Calculated properties

We ran r²SCAN+rVV10 on layered hexagonal Zn<sub>0.67</sub>Mg<sub>0.33</sub>O with Zr donors on 4.17% of the cation sublattice and compensating metal-site vacancies on 4.17% of it, flat layers imposed (fully relaxed, single Zn<sub>28</sub>Mg<sub>16</sub>Zr<sub>2</sub>O<sub>48</sub> SQS) and found that its effective coordination number of O is 4.4 and its d<sub>mean</sub>(O), bond length is 2.028 Å. We ran HSE06 on Sc<sub>Zr</sub>–V<sub>O</sub> in monoclinic ZrO<sub>2</sub> (space group P2<sub>1</sub>/c) (charge +2, spin 1/2, on the O site with 3 Zr at a mean 2.09 Å, about C1 symmetry, nucleus: O with 2 Zr at 2.05 to 2.18 Å and 1 Sc at 2.11 Å, 2.51 Å from the atom with the most spin) and found that its ¹⁷O principal hyperfine coupling constant (smallest in magnitude) is -3.94 MHz, its intermediate-magnitude principal value of the ¹⁷O hyperfine tensor is -4.58 MHz, its ¹⁷O A-tensor eigenvalue of largest magnitude is -63.5 MHz and its core-polarization contribution to the ¹⁷O isotropic hyperfine coupling constant is 16.8 MHz. When the O atom (of those within 4 Å) whose 1s level changes most at an O vacancy (charge 0) in amorphous 1:1:4 indium-gallium-zinc oxide is calculated with r²SCAN ΔSCF (remark: not checked against measurements; a learned potential made the glass; some sites may ionize in a larger cell; some sites include a lasting rearrangement of the glass), the mean shift in O 1s core-electron binding energy (ΔCEBE) across the 3 sites whose first coordination shell is 1 In, 1 Ga and 2 Zn, measured from the O average in the defect-free film is 0.10 eV and the average O 1s chemical shift for oxygen bonded to 4 Zn (5 sites, relative to the mean oxygen binding energy in the defect-free film) is -0.02 eV. When the NbO(OH)₂-NHNbO(OH)₂ + HF/H₃O⁺ reaction (aq, Nb–N cleavage, cluster model of oxidized Nb nitride surface) (via initial addition of the incoming ligand to the metal, 1 M etchant as a preformed complex, 3 added explicit waters) is calculated with ωB97M-V/SMD//B3LYP-D4 (remark: this method missed its lab check; includes the metal's uptake of water; the metal may hold too few waters; forms with a further bridge, which can be much lower, were left out), the ΔG<sub>RC</sub> relative to isolated reactants (T = 25 °C) is -90.7 kJ mol⁻¹, the Gibbs free energy of the first transition state (Nb-F bond formation and H transfer) relative to the separated reactants at 25 °C is -79.3 kJ mol⁻¹ and the ΔG of TS2 vs. separated reactants (Nb–N cleavage, 25 °C) is -106.5 kJ mol⁻¹. We ran RPBE//rev-vdW-DF2 on Rh(cyclo[CCHCHCHCH]) adsorbed on Al/Rh-terminated RhAl(110) precovered with 4.9 AlCl per nm² (1.01 nm² cell) (remark: the same calculation in rev-vdW-DF2 missed its lab check on clean surfaces; an adsorbed state may be short-lived) and found that its formation energy, ΔE<sub>form</sub>, using solid Rh, CH<sub>4</sub> gas and H<sub>2</sub> gas as references is 6.60 eV and its adsorption energy difference from the bare surface (positive if weaker) is -0.91 eV. We ran HSE06 on r²SCAN geometries on an O atom (bonded to 3 In; 2.69 Å from the defect) at interstitial H (charge -1; as H on metal; nearest metals Zn at 1.9 Å, In at 1.9 Å, In at 2.1 Å, In at 3.1 Å and In at 3.2 Å) in amorphous 3:1:1 indium-gallium-zinc oxide (remark: such values missed their lab check; a learned potential made the glass; usually not the lowest form at this charge; includes a lasting rearrangement of the glass) and found that its ¹⁷O C_Q is 4.09 MHz. When the reaction Ca-O + H2 → Ca-H + H-O of one molecule with one Ca-O bond in glassy CaMgSi<sub>2</sub>O<sub>6</sub> (at one 2.47 Å bond picked as typical, with the attacked Ca bonded to 5 O, and the leaving O to 1 Si, 2 Mg and 1 Ca at angles of 92°, 97° and 117° to the bond, in the product) is calculated with r²SCAN+rVV10 (remark: a learned potential made the glass; other bonds change too), the Ca–O distance for the scissile bond (attacked to departing atom) is 3.95 Å, the internuclear distance r between the target calcium and the molecule's hydrogen atom that attacks it is 2.23 Å, the attacking hydrogen–transferred hydrogen separation is 4.36 Å and the interatomic distance between the departing O and the migrating H is 1.01 Å. We ran ωB97M-V/SMD//B3LYP-D4 on the intermediate in the aqueous cleavage of the Si-Si bond of Si(OH)-Si at a corner of a ten-atom cage cut from silicon and capped with H, as on a (111) face (a cluster model of silicon) by OH⁻ (3 further explicit waters, etchant at 1 mol/L, associative path; at this point: adduct) and found that its Si-Si Wiberg bond order (bond to the leaving group) is 0.43, its intrinsic atomic orbital (IAO) charge on the Si center is 0.92 e and its IAO charge q(Si) of the leaving atom is -0.18 e. We ran r²SCAN on a free-standing 0.71 nm thick (111) film of Au (space group Fm-3m) (3 atomic layers, with 6.8 Cl atoms/nm² adsorbed in an ordered layer on the top face, 300 K, current along [10-1], by projection on atomic spheres) (remark: the adsorbed atoms are so close that they probably repel and overlap) and found that its fraction of the ballistic conductance carried by the adsorbed Cl atoms is 14.3 %, its ballistic conductance projected onto layer 1 from the top, normalized to the total is 24.6 %, its ballistic conductance projected onto layer 2 from the top, normalized to the total is 29.8 % and its ballistic conductance projected onto layer 3 from the top, normalized to the total is 31.3 %. When a Si atom (in Cl5Si2; bonded to 3 Cl and Si) of the adsorbed product of the step O-H* + Si2Cl6 → O-Si(SiCl3)Cl2* + HCl (SiCl3 = trichlorosilyl) on hydroxylated β-Ga<sub>2</sub>O<sub>3</sub>(010) at a terminal OH coverage of 5.8 nm⁻² and a bridging OH coverage of 5.8 nm⁻² (adsorbed at a surface density of 0.73 × 10¹⁴ per cm²) is calculated with r²SCAN ΔSCF on r²SCAN+rVV10 geometries (remark: not checked against measurements; the product may have lower forms), the Si 2p3/2 binding energy minus that of Si bonded to 3 Cl and Si in gaseous Si<sub>2</sub>Cl<sub>6</sub> is -1.55 eV, the Si 2p3/2 chemical shift in the initial-state approximation, referenced to silicon bonded to 3 Cl and one Si in the free Si<sub>2</sub>Cl<sub>6</sub> molecule is -0.73 eV and the relaxation contribution to the Si 2p3/2 chemical shift, referenced to silicon bonded to 3 Cl and one Si in the free Si<sub>2</sub>Cl<sub>6</sub> molecule is -0.82 eV. When the band of the bend of OH bonded to Hf (mixed with the bend of OH bonded to Hf and Si; one mode per cell) at the reacting site after the step Hf-O-H* + Zr(NMe2)4 → Hf-O-Zr(NMe2)3* + HNMe2 (earlier: HfCl4 binds at O-H and loses Cl as HCl, then H2O replaces the grafted group's Cl with OH, releasing HCl (three times)) on α-cristobalite SiO2(101) with 4.9 single silanols per nm² (1.6 nm² cell) is calculated with r²SCAN+rVV10 (remark: such values missed their lab check in r2SCAN+rVV10; the product may have lower forms; less sure, as it couples to atoms that were held), the wave number (harmonic) is 567 cm^-1 and the harmonic vibrational frequency upon H-to-D isotopic substitution is 422 cm^-1. We ran r²SCAN on an O atom (bonded to 3 In; to 4 In without the defect; 3.29 Å from the defect) at interstitial H (charge +1; as a hydroxyl; nearest metals Zn at 2.6 Å, In at 2.7 Å, In at 3.0 Å, In at 3.0 Å and In at 3.0 Å) in amorphous In-Ga-Zn oxide (In:Ga:Zn = 2:1:1) (remark: not checked against measurements; a learned potential made the glass; includes a lasting rearrangement of the glass; without the cell's charged background, about 0.2 eV higher per unit of positive charge; with the core hole its sign may differ) and found that its initial-state O 1s core-level binding energy shift relative to the O average in the defect-free film is 0.36 eV and its O 1s binding energy shift without final-state effects, relative to the same atom in the absence of the defect is 0.33 eV. When Y,H-codoped polar orthorhombic HfO<sub>2</sub> (Pca2₁) with Y on 6.25% of cation sites and H on 3.12% of anion sites (fully relaxed, single Hf<sub>30</sub>Y<sub>2</sub>O<sub>62</sub>H<sub>2</sub> SQS) is calculated with r²SCAN+rVV10, the average Born effective charge of Y is 3.89 e, the average Born effective charge of Hf is 5.17 e, the average Born effective charge of O is -2.60 e and the average Born effective charge of H is -0.94 e. When the reaction Ir(CH<sub>2</sub>CHCHCH<sub>2</sub>)* + O* → Ir(CH<sub>2</sub>CHCHCH)* + OH* on the Ir(100) surface is calculated with rev-vdW-DF2 (remark: this method puts whole depositions too far uphill), the Δ<sub>r</sub>E for separately adsorbed species is -0.13 eV. We ran G0W0@ωB97X-D3(BJ)//ωB97X-D3(BJ) on gaseous Cd(OH)2 (name: dihydroxocadmium) and found that its binding energy of occupied level 1, counted from the highest, with levels of like energy grouped is 10.8 eV. We ran HISS + one-dimensional multiphonon theory with HSE06 coupling on the point defect C<sub>N</sub> in c-BN (net spin moment: 0 μB for charge +1, 1 μB for charge 0) (remark: near or past the s-wave limit, so it only shows fast capture; such values missed their lab check badly, and real capture can be far faster) and found that its hole capture cross section by direct multiphonon emission at 300 K for the defect in charge state 0 is 4.1e-14 cm². We ran harmonic transition-state theory on r²SCAN+rVV10//rev-vdW-DF2 on the reaction Ru(PhEt)(chd)* → Ru(PhEt)* + chd* on Ru(10-15) precovered with 5.9 O per nm² (1.69 nm² cell, PhEt: ethylbenzene, chd: 1,3-cyclohexadiene) (remark: the same calculation in rev-vdW-DF2 missed its lab check on clean surfaces' barriers; a bond is so stretched that an adsorbate may be little more than its pieces; the layer rearranges into a higher form than its reference, and a lower one may exist; the barrier may be far too high, as the path may not begin at the reactant's lowest pose; the search may have missed a lower arrangement of the layer; only an estimate, as no saddle converged; may be too fast, as any rise to the separated fragments isn't counted) and found that its log10 of the rate constant of the forward reaction in s⁻¹ at 200 °C is 3.1, its log10 of the rate constant of the forward reaction in s⁻¹ at 300 °C is 5.1 and its log10 of the rate constant of the forward reaction in s⁻¹ at 400 °C is 6.6. When a surface Ta atom (bonded to 5 N, and to N of the adsorbate; 0.6 Å below the adsorbate-free surface's top heavy atom) beside intact adsorbed HNMe2 on distorted form of the adsorbate-free c-TaN(100) surface (adsorbed at a surface density of 0.65 × 10¹⁴ per cm²) is calculated with RPBE ΔSCF on r²SCAN+rVV10 geometries (remark: its lab check passed, but had no case like this; the thin slab distorts; the surface is metastable, as it has a lower form; the slab is probably too thin, so it may be 0.4 eV off; its calibration, in a metal, may not carry over), the Ta 4f7/2 BE (vs. E<sub>F</sub>, one-point calibration to experiment) is 23.78 eV. When GaN(10-10) carrying 8.1 × 10¹⁴ HCl cm⁻² on a termination of one NH<sub>2</sub> per top Ga and one H per top N (A = 0.99 nm² per surface cell) is calculated with rev-vdW-DF2//r²SCAN+rVV10, the E<sub>vac</sub>(modified) − E<sub>vac</sub>(unmodified), each relative to the potential deep in the slab is 1.70 eV. When the reaction Ni(CH2CHCH2)(Cp)* → Ni(CH2CHCH2)* + (Cp)* on Ni/Si-terminated NiSi(111) precovered with 2.6 N(CH3)2 per nm² (lateral cell area: 1.16 nm²) is calculated with rev-vdW-DF2 (remark: this method missed its lab check on clean surfaces' barriers; the barrier may be too high, as the path starts above the reactants' lowest state; the layer rearranges into a higher form than its reference, and a lower one may exist; any barrier to entering the layer is left out), the apparent activation barrier, referenced to the gas-phase reactant is -0.49 eV. We ran HSE06 on r²SCAN geometries on heavily doped GaP (F-43m) with 3.12% substitution of Ga by Be ([Be] = 7.7×10²⁰ cm⁻³) (regularly spaced neutral dopants, constrained to the pristine r2SCAN cell, no SO coupling) (remark: not checked against measurements) and found that its depth of E<sub>F</sub> below the valence-band edge for rigid undoped-host bands with the same hole count is 0.219 eV and its Fermi-level density of states N(E<sub>F</sub>) for the same number of holes in rigid host bands is 5.4e+21 per eV per cm³. We ran LDA on a parallel bilayer of GaSe-type AlSe on ZrS2 in AbC CaaC stacking (stacking order: bottom → top, anions: uppercase, in-plane lattices: strained to match) (remark: not checked against measurements) and found that its energy relative to AbC AbbA stacking is 63.07 meV per unit cell, its vertical distance between the nearest atomic planes of adjacent layers is 3.533 Å and its electrostatic potential step Δφ across the slab (vacuum above minus below) is 236.1 mV. We ran r²SCAN on vacancy-assisted calcium migration in ZrSi<sub>2</sub> (space group Cmcm) (Si-site substitution with a V_Si partner, c < a < b setting) (remark: not checked against measurements; activation energies built on it missed their lab check) and found that its diffusion barrier along [100] is 1.75 eV, its upper bound on E<sub>m</sub> for in-plane migration in (010) is 1.81 eV, its upper-bound activation energy for migration in three dimensions is 2.79 eV and its energy of the highest solute–vacancy exchange transition state above the lowest-energy solute–vacancy pair is 1.75 eV. When an ordered monolayer of the phosphonic acid C7H9O3P (R-PO(OH)2 → RPO3H* + ½ H2, R = benzyl) on bare Co(0001) (4.76 molecules per nm², 2 per cell) is calculated with r²SCAN+rVV10 on rev-vdW-DF2 geometries (remark: not checked against measurements; uncertain by about 0.2 μB), the spin moment of the ferromagnetic slab after coating minus that before is 0.2 μB per molecule. When a Cl atom (bonded to Al; accepting an H bond from O; one of 2 alike) of intact adsorbed AlCl3 on hydroxylated monoclinic HfO<sub>2</sub> (001) facet with 7.6 μ-OH groups per nm² (adsorbed at a surface density of 0.95 × 10¹⁴ per cm²) is calculated with HSE06 ΔSCF on r²SCAN+rVV10 geometries (remark: not checked against measurements; at best metastable, as a reacted form is lower), the ΔBE(Cl 2p3/2) vs. Cl bonded to Al in AlCl<sub>3</sub>(g) is -2.18 eV. We ran r²SCAN on HSE06 geometries on Y<sub>Al</sub>–V<sub>N</sub> in 2H-AlN (charge -2, spin 1/2, about Cs symmetry, nucleus: Al with 3 N at 1.93 to 1.99 Å, 2.84 Å from the atom with the most spin, mean of 2 alike) and found that its ²⁷Al C<sub>Q</sub> is -7.01 MHz and its integrated spin magnetization in the atom's Voronoi volume is 0.171 electrons. We ran r²SCAN on the point defect Ni<sub>Ga</sub> in ordered Ga<sub>0.75</sub>Al<sub>0.25</sub>P (space group P-43m) (chemically ordered alloy) and found that its nearest-neighbour Ni–P distance, charge state 0 is 2.26 Å, its distance of the Ni atom from the lattice site, charge 0 is 0.01 Å, its nearest-neighbour Ni–P distance, charge state -1 is 2.24 Å, its distance of the Ni atom from the lattice site, charge -1 is 0.13 Å, its nearest-neighbour Ni–P distance, charge state -2 is 2.22 Å and its distance of the Ni atom from the lattice site, charge -2 is 0.02 Å. We ran HSE06 on Al,Cl-codoped polar orthorhombic ZrO<sub>2</sub> (Pca2₁) with Al on 3.12% of cation sites and Cl on 1.56% of anion sites (stress-free, one Zr<sub>31</sub>AlO<sub>63</sub>Cl SQS, monodomain, 1 = long axis, 3 = polarization direction with fluorite as the nonpolar reference) (remark: not checked against measurements) and found that its d33 piezoelectric coefficient is -2.1 pm/V, its d31 piezoelectric coefficient is -6.9 pm/V, its d32 piezoelectric coefficient is -2.5 pm/V, its d15 piezoelectric coefficient is -6.6 pm/V, its d24 piezoelectric coefficient is 6.3 pm/V and its clamped-film piezoelectric coefficient d33,f along c is -4.32 pm/V. When the band of the Mo-F stretch of F bonded to Mo (the higher in wavenumber of 2 such; one mode per cell) at the reacting site after the step O-H* + MoF6 → O-MoF5* + HF on hydroxylated α-Al<sub>2</sub>O<sub>3</sub>(0001) (15.3 bridging OH/nm²) (A<sub>cell</sub> = 1.4 nm²) is calculated with GGA-PBEsol (remark: such values missed their lab check in r2SCAN+rVV10; the product may have lower forms), the wave number (harmonic) is 662 cm^-1. When GaP (F-43m) at 6.25% Si occupancy of the P site (1.5×10²¹ Si atoms per cm³) (regularly spaced neutral dopants, constrained to the pristine r2SCAN cell, no SO coupling) is calculated with LAK on r²SCAN geometries (remark: the same calculation in HSE06 missed its lab check), the optical hole mass with E<sub>F</sub> shifted rigidly in the undoped host bands to give the same hole count is 0.510 m_e and the unscreened intraband plasma energy ħω_p of the dopant-free host with the Fermi level rigidly shifted to the same hole density is 2.04 eV. When a free-standing 1.14 nm thick (100) film of Rh (space group Fm-3m) (6 atomic layers, with 6.9 Cl atoms/nm² adsorbed in an ordered layer on the top face, 300 K, current along [011], by projection on atomic spheres) is calculated with r²SCAN (remark: magnetic here, unlike the bulk, perhaps spuriously; functionals differ widely on its moments), the ballistic conductance projected onto layer 6 from the top, normalized to the total is 17.6 %. We ran r²SCAN on α-Ga<sub>2</sub>O<sub>3</sub>:Si (R-3c) with Si_Ga on 6.25% of Ga sites, 2.6×10²¹ cm⁻³ (regularly spaced neutral dopants, constrained to the pristine r2SCAN cell, no SO coupling) (remark: not checked against measurements) and found that its Fermi energy referenced to the CBM (RBA, dopant-free host, same electron density) is 1.804 eV and its density of states at the Fermi energy for a rigid-band model of the pristine host with equal electron density is 3e+21 per eV per cm³.